Simulation summary

Task: estimate the HSE06 + spin-orbit coupling result for the junction between Ga0.75In0.25As and Al0.8125Ga0.1875As0.75Sb0.25 (substrate: GaAs(001)).
Answer: conduction-band offset (Al0.8125Ga0.1875As0.75Sb0.25 minus Ga0.75In0.25As) 0.374 eV, valence-band offset (Ga0.75In0.25As minus Al0.8125Ga0.1875As0.75Sb0.25) 0.0956 eV, computed Eg(In0.25Ga0.75As) 0.950 eV and computed Eg(Al0.8125Ga0.1875As0.75Sb0.25) 1.42 eV

Task: estimate the a dielectric-dependent hybrid + spin-orbit coupling result for the junction between K0.5Ag0.5Ta0.5Nb0.5O3 and Pb0.5Sr0.5TiO3 (substrate: K0.5Ag0.5Ta0.5Nb0.5O3(001)) (remark: this method failed a lab check: barrier for electrons).
Answer: conduction-band offset (Pb0.5Sr0.5TiO3 minus K0.5Ag0.5Ta0.5Nb0.5O3) 0.221 eV

Q: What does HSE06 + spin-orbit coupling give for the junction between In0.8125Ga0.1875As0.4375P0.5625 and InP (substrate: GaP0.25Sb0.75(110))?
A: The conduction-band offset (InP minus In0.8125Ga0.1875As0.4375P0.5625) is 0.156 eV, the valence-band offset (In0.8125Ga0.1875As0.4375P0.5625 minus InP) is 0.221 eV, the computed Eg(In0.8125Ga0.1875As0.4375P0.5625) is 0.876 eV and the computed Eg(InP) is 1.25 eV.

Q: What does HSE06 + spin-orbit coupling give for the junction between In0.9375Al0.0625As0.875Sb0.125 and InSb0.25As0.75 (substrate: GaSb(001))?
A: The conduction-band offset (InSb0.25As0.75 minus In0.9375Al0.0625As0.875Sb0.125) is -0.0279 eV, the valence-band offset (In0.9375Al0.0625As0.875Sb0.125 minus InSb0.25As0.75) is -0.164 eV, the computed Eg(In0.9375Al0.0625As0.875Sb0.125) is 0.250 eV and the computed Eg(InAs0.75Sb0.25) is 0.0587 eV.

Q: What does HSE06 + spin-orbit coupling give for the junction between GaAs and Al0.625Ga0.375As0.1875P0.8125 (substrate: GaAs(001))?
A: The conduction-band offset (Al0.625Ga0.375As0.1875P0.8125 minus GaAs) is -0.0960 eV, the valence-band offset (GaAs minus Al0.625Ga0.375As0.1875P0.8125) is 0.611 eV, the computed Eg(GaAs) is 1.30 eV and the computed Eg(Al0.625Ga0.375As0.1875P0.8125) is 1.82 eV.

Task: estimate the HSE06 + spin-orbit coupling result for Si0.625Ge0.28125Sn0.09375/Si0.46875Ge0.53125 on Si0.46875Ge0.53125(001).
Answer: conduction-band offset (Si0.46875Ge0.53125 minus Si0.625Ge0.28125Sn0.09375) 0.0659 eV, valence-band offset (Si0.625Ge0.28125Sn0.09375 minus Si0.46875Ge0.53125) 0.0466 eV, computed Eg(Si0.625Ge0.28125Sn0.09375) 0.852 eV and computed Eg(Si0.46875Ge0.53125) 0.964 eV

Task: estimate the HSE06 + spin-orbit coupling result for the junction between Si and Ge0.0625Si0.9375 (substrate: Si0.25Ge0.75(001)).
Answer: conduction-band offset (Ge0.0625Si0.9375 minus Si) 0.0477 eV, valence-band offset (Si minus Ge0.0625Si0.9375) -0.0361 eV, computed Eg(Si) 0.627 eV and computed Eg(Si0.9375Ge0.0625) 0.639 eV

Task: estimate the HSE06 + spin-orbit coupling result for Si/Si0.6875Ge0.3125 on Si0.6875Ge0.3125(001).
Answer: conduction-band offset (Si0.6875Ge0.3125 minus Si) 0.252 eV, valence-band offset (Si minus Si0.6875Ge0.3125) -0.170 eV, computed Eg(Si) 0.918 eV and computed Eg(Si0.6875Ge0.3125) 1.00 eV

Task: estimate the HSE06 + spin-orbit coupling result for the junction between GaSb0.0625As0.9375 and AlAs (substrate: GaAs(001)).
Answer: conduction-band offset (AlAs minus GaSb0.0625As0.9375) 0.137 eV, valence-band offset (GaSb0.0625As0.9375 minus AlAs) 0.701 eV, computed Eg(GaAs0.9375Sb0.0625) 1.13 eV and computed Eg(AlAs) 1.97 eV

Q: What does HSE06 + spin-orbit coupling give for the junction between In0.9375Al0.0625As0.875Sb0.125 and In0.5Al0.5As0.25Sb0.75 (substrate: GaSb(001))?
A: The conduction-band offset (In0.5Al0.5As0.25Sb0.75 minus In0.9375Al0.0625As0.875Sb0.125) is 0.990 eV, the valence-band offset (In0.9375Al0.0625As0.875Sb0.125 minus In0.5Al0.5As0.25Sb0.75) is -0.257 eV, the computed Eg(In0.9375Al0.0625As0.875Sb0.125) is 0.250 eV and the computed Eg(In0.5Al0.5As0.25Sb0.75) is 0.983 eV.

Q: What does HSE06 + spin-orbit coupling give for the junction between Ge and Ge0.5Si0.5 (substrate: Ge0.9375Sn0.0625(001))?
A: The conduction-band offset (Ge0.5Si0.5 minus Ge) is -0.361 eV, the valence-band offset (Ge minus Ge0.5Si0.5) is 0.258 eV, the computed Eg(Ge) is 0.606 eV and the computed Eg(Si0.5Ge0.5) is 0.502 eV.

Task: estimate the HSE06 + spin-orbit coupling result for the junction between Ga0.875In0.125As and AlSb0.125As0.875 (substrate: AlSb0.125As0.875(001)).
Answer: conduction-band offset (AlSb0.125As0.875 minus Ga0.875In0.125As) 0.376 eV, valence-band offset (Ga0.875In0.125As minus AlSb0.125As0.875) 0.368 eV, computed Eg(In0.125Ga0.875As) 1.00 eV and computed Eg(AlAs0.875Sb0.125) 1.74 eV